Simulation summary

Within RPBE//r2SCAN+rVV10, the reaction MoCl5 → MoCl4* + Cl* (dissociative adsorption) on bare Cu(100) (1.01 nm² cell) (remark: not checked against measurements) is found to have an adsorption energy before reaction (negative if bound) of -1.50 eV and a reaction energy (from the separated reactants to the product) of -1.61 eV.
The reaction O-Cu(hfac)* + HCOOH → O-Cu(O2CH)* + Hhfac (co-reactant's ligand exchange; following O-H* + Cu(hfac)2 → O-Cu(hfac)* + Hhfac; the grafted Cu is bonded to one O of the surface) on α-cristobalite SiO2(101) with 4.9 single silanols per nm² (1.63 nm² cell) was studied in r2SCAN+rVV10 (remark: not checked against measurements), where its adsorption energy before reaction (negative if bound) equals -1.29 eV, its reaction energy (from the separated reactants to the separated products) equals 0.90 eV, its reaction energy (from the separated reactants to the separated products, at the best site found) equals 0.46 eV, its reaction energy (from the separated reactants to the adsorbed products, before desorption) equals -0.24 eV and its desorption energy of the gaseous product equals 1.14 eV.
Within rev-vdW-DF2//r2SCAN+rVV10, the reaction GeCl2(g) + Cl* → GeCl3* (insertion in a surface bond) at a surface Sn atom next to Ge on Cl-terminated Ge(001)-(2×1) (A = 2.56 nm² per surface cell) (remark: not checked against measurements) is found to have an adsorption energy before reaction (negative if bound) of -0.41 eV and a reaction energy (from the separated reactants to the product) of -0.46 eV.
Within HSE06-D3(BJ)//r2SCAN+rVV10, the reaction PH2C(CH3)3(g) → PHC(CH3)3* + H* (dissociative adsorption) at the two atoms of one dimer (bare As and bare As) on clean (001) surface of GaAs in the β2(2×4) structure (topmost dimer, cell area 2.55 nm²) (remark: not checked against measurements; the adsorbed state is at another site) is found to have an adsorption energy before reaction (negative if bound) of -1.60 eV.
Within r2SCAN+rVV10, the reaction S-H* + ZnEt2 → S-ZnEt* + C2H6 (first ligand exchange) on Ge(100)-(2×1), with one SH and one H on each dimer, and every SH on the same side of the row (1.28 nm² cell) (remark: not checked against measurements) is found to have an adsorption energy before reaction (negative if bound) of -0.66 eV, a reaction energy (from the separated reactants to the separated products) of -1.83 eV, a reaction energy (from the separated reactants to the separated products, at the best site found) of -1.96 eV, a reaction energy (from the separated reactants to the adsorbed products, before desorption) of -2.05 eV and a desorption energy of the gaseous product of 0.22 eV.
Within rev-vdW-DF2//r2SCAN+rVV10, the etch step CH3F(g) → CH3 (on 3 Nb) + F (on 3 Nb) (CH3F breaking its C-F bond) on bare niobium (110) facet (surface area of 1.23 nm² per cell) (remark: not checked against measurements) is found to have an adsorption energy before reaction (negative if bound) of -0.31 eV and a reaction energy (from the separated reactants to the product) of -3.34 eV.
The etch step (*Si)2(*SiBr)SiBr + MeOH(g) → (*Si)2(*SiBr)Si(OCH3) + HBr(g) (MeOH replacing Br) on Br/Si(100)-(2×1) with Br-Si-Si-Br dimers (simulation cell of 1.18 nm²) was studied in rev-vdW-DF2//r2SCAN+rVV10 (remark: not checked against measurements), where its adsorption energy before reaction (negative if bound) equals -0.21 eV, its reaction energy (from the separated reactants to the separated products) equals 0.11 eV, its reaction energy (from the separated reactants to the adsorbed products, before desorption) equals -0.09 eV and its desorption energy of the gaseous product equals 0.20 eV.
Within rev-vdW-DF2//r2SCAN+rVV10, the reaction CH3(g) + H* → CH4(g) (abstraction by a radical) at a surface N atom on H-covered AlN(000-1) (H on three top atoms in four, 1.00 nm² cell) (remark: not checked against measurements) is found to have an adsorption energy before reaction (negative if bound) of -0.21 eV, a reaction energy (from the separated reactants to the separated products) of -0.11 eV, a reaction energy (from the separated reactants to the adsorbed products, before desorption) of -0.27 eV and a desorption energy of the gaseous product of 0.16 eV.
The ligand transfer F* + TiCl4 → Cl* + TiFCl3, which hands Cl to a top Ga atom (originally bonded to 3 N and 3 F) on GaN(0001), with three F for every four top Ga atoms (1.40 nm² cell) was studied in ωB97M-V//r2SCAN+rVV10 (remark: not checked against measurements; other bonds change too; the polar slab has an unscreened field), where its adsorption energy before reaction (negative if bound) equals -2.57 eV, its reaction energy (from the separated reactants to the separated products) equals -0.61 eV, its reaction energy (from the separated reactants to the adsorbed products, before desorption) equals -2.09 eV and its desorption energy of the gaseous product equals 1.48 eV.
The ligand transfer F* + Al(CH3)3 → CH3* + AlF(CH3)2, which hands CH3 to a top La atom (originally bonded to 9 F; already with 1 CH3 in place of as many F) on LaF3(0001) (1.33 nm² cell) was studied in rev-vdW-DF2//r2SCAN+rVV10 (remark: not checked against measurements), where its adsorption energy before reaction (negative if bound) equals -1.21 eV and its reaction energy (from the separated reactants to the adsorbed products, before desorption) equals 0.03 eV.
Within HSE06-D3(BJ)//r2SCAN+rVV10, the etch step *InF + HF(g) → *InF-F + H (on 1 O) (HF splitting its H-F bond; once the site has reacted with 1 HF) on clean (111) face of In₂O₃ in the bixbyite structure (simulation cell of 1.78 nm²) (remark: not checked against measurements) is found to have an adsorption energy before reaction (negative if bound) of -1.13 eV and a reaction energy (from the separated reactants to the product) of -1.18 eV.
The reaction H2O → OH* + H* (dissociative adsorption) on bare Pt(111) (1.07 nm² cell) was studied in r2SCAN+rVV10 (remark: not checked against measurements; its electronic state is in doubt), where its adsorption energy before reaction (negative if bound) equals -0.51 eV, its reaction energy (from the separated reactants to the product) equals 0.17 eV and its reaction energy (from the separated reactants to the product, at the best site found) equals 0.06 eV.
The ligand transfer F* + Si(CH3)4 → CH3* + SiF(CH3)3, which hands CH3 to a top Hf atom (originally bonded to 6 F) on HfF₄(-111) (surface area of 1.78 nm² per cell) was studied in HSE06-D3(BJ)//r2SCAN+rVV10 (remark: not checked against measurements), where its adsorption energy before reaction (negative if bound) equals -0.47 eV, its reaction energy (from the separated reactants to the separated products) equals 0.67 eV, its reaction energy (from the separated reactants to the adsorbed products, before desorption) equals 0.12 eV and its desorption energy of the gaseous product equals 0.56 eV.
Within rev-vdW-DF2//r2SCAN+rVV10, the etch step *SbH + HCl(g) → Cl (on 1 Ga) + *SbH-H (HCl splitting its H-Cl bond; once the site has reacted with 1 HCl) on bare GaSb(110) (1.58 nm² cell) (remark: not checked against measurements) is found to have an adsorption energy before reaction (negative if bound) of -0.57 eV and a reaction energy (from the separated reactants to the product) of -0.42 eV.
The ligand transfer F* + Si(CH3)3(NMe2) → NMe2* + SiF(CH3)3, which hands NMe2 to a top Hf atom (originally bonded to 5 F and 3 O) on fluorinated (-111) facet of m-HfO₂ carrying 18.3 F per square nanometre (surface area of 1.31 nm² per cell) was studied in r2SCAN+rVV10 (remark: not checked against measurements; the starting site has a lower form; the surface is metastable, as it has a lower form), where its adsorption energy before reaction (negative if bound) equals -0.64 eV, its reaction energy (from the separated reactants to the separated products) equals 0.12 eV, its reaction energy (from the separated reactants to the adsorbed products, before desorption) equals -0.25 eV, its desorption energy of the gaseous product equals 0.38 eV and its reaction energy (from the separated reactants to the separated products, in the surface's lowest form found) equals -0.07 eV.
The reaction Ta-N-H* + BCl3 → Ta-N-BCl2* + HCl (next cycle's ligand exchange; following N-H* + TaCl5 → N-TaCl4* + HCl and then N-TaCl4* + NH3 → N-TaCl3(NH2)* + HCl and then N-TaCl3(NH2)* + NH3 → N-TaCl2(NH2)2* + HCl and then N-TaCl2(NH2)2* + NH3 → N-TaCl(NH2)3* + HCl and then N-TaCl(NH2)3* + NH3 → N-Ta(NH2)4* + HCl; the grafted Ta is bonded to one NH of the surface) on β-Si₃N₄(0001) (NH₂: 6.0/nm², NH: 6.0/nm²) (in-plane supercell area of 1.50 nm²) was studied in HSE06-D3(BJ)//r2SCAN+rVV10 with a ωB97M-V cluster correction (remark: not checked against measurements), where its adsorption energy before reaction (negative if bound) equals -2.20 eV, its reaction energy (from the separated reactants to the separated products) equals -0.67 eV, its reaction energy (from the separated reactants to the adsorbed products, before desorption) equals -1.86 eV and its desorption energy of the gaseous product equals 1.19 eV.
Within r2SCAN+rVV10, the reaction O-H* + SiH2(NEt2)2 → O-SiH2(NEt2)* + HNEt2 (first ligand exchange) on chlorinated α-Al₂O₃(0001) with 5.1 on-top Cl and 5.1 bridging OH per nm² (A = 1.37 nm² per surface cell) (remark: not checked against measurements) is found to have an adsorption energy before reaction (negative if bound) of -0.51 eV, a reaction energy (from the separated reactants to the separated products) of 0.41 eV, a reaction energy (from the separated reactants to the separated products, at the best site found) of -0.32 eV, a reaction energy (from the separated reactants to the adsorbed products, before desorption) of 0.06 eV and a desorption energy of the gaseous product of 0.35 eV.
The ligand transfer F* + Zn(C2H5)2 → C2H5* + ZnF(C2H5), which hands C2H5 to a top Zr atom (originally bonded to 5 F and 3 O) on fluorinated (-111) facet of m-ZrO₂ carrying 18.0 F per square nanometre (surface area of 1.33 nm² per cell) was studied in rev-vdW-DF2//r2SCAN+rVV10 (remark: not checked against measurements; the starting site has a lower form; the surface is metastable, as it has a lower form), where its adsorption energy before reaction (negative if bound) equals -0.40 eV, its reaction energy (from the separated reactants to the separated products) equals 0.99 eV, its reaction energy (from the separated reactants to the adsorbed products, before desorption) equals 0.23 eV and its desorption energy of the gaseous product equals 0.76 eV.
The reaction NH2* + MeOH → OMe* + NH3 (surface group's replacement) on amorphous Si2N2O with 1.7 NH2, 3.4 OH and 3.4 NH per nm² (in-plane supercell area of 1.18 nm²) was studied in r2SCAN+rVV10 (remark: not checked against measurements; a more strongly bound state lies off this path; one patch of a glass that a learned potential made; the gas binds more strongly elsewhere, from where a barrier would be higher), where its adsorption energy before reaction (negative if bound) equals -0.81 eV.
The reaction WF6 → WF5* + F* (dissociative adsorption) on clean iridium (111) surface (A = 1.02 nm² per surface cell) was studied in r2SCAN+rVV10 (remark: not checked against measurements), where its adsorption energy before reaction (negative if bound) equals -0.45 eV, its reaction energy (from the separated reactants to the product) equals -0.07 eV and its reaction energy (from the separated reactants to the product, at the best site found) equals -0.15 eV.
The reaction BCl3 → BCl2* + Cl* (dissociative adsorption) on bare Co(0001) (0.84 nm² cell) was studied in r2SCAN+rVV10 (remark: not checked against measurements), where its adsorption energy before reaction (negative if bound) equals -1.45 eV and its reaction energy (from the separated reactants to the product) equals -2.07 eV.
The ligand transfer F* + HI → I* + HF, which hands I to a top Al atom (originally bonded to 5 F) on α-AlF₃(01-12) at the pentacoordinated surface site (surface area of 1.92 nm² per cell) was studied in ωB97M-V//r2SCAN+rVV10 (remark: not checked against measurements), where its adsorption energy before reaction (negative if bound) equals -0.80 eV and its reaction energy (from the separated reactants to the separated products) equals 0.49 eV.
The reaction Ti(NMe2)4 → Ti(NMe2)3* + NMe2* (dissociative adsorption) on clean aluminum (111) surface (A = 1.10 nm² per surface cell) was studied in rev-vdW-DF2//r2SCAN+rVV10 (remark: not checked against measurements), where its adsorption energy before reaction (negative if bound) equals -1.31 eV and its reaction energy (from the separated reactants to the product) equals -1.13 eV.
Within rev-vdW-DF2//r2SCAN+rVV10, the etch step CCl4(g) → CCl3 (on 3 Ni) + Cl (on 3 Ni), where the CCl3 is held only through its Cl, with no bond from its C to the surface (CCl4 breaking its C-Cl bond) on bare nickel (111) facet (surface area of 0.83 nm² per cell) (remark: not checked against measurements) is found to have an adsorption energy before reaction (negative if bound) of -0.67 eV.